* Al3PN2 in Cmc21, (110) surface, 10.1 Å film: MACE-MPA-0 (machine-learned potential) surface energy γ 1.2 J/m2
* NiRhAs in P4/nmm, (100)-oriented surface, 8.9 Å slab: DFT-PBEsol surface energy γ 1.8 J/m2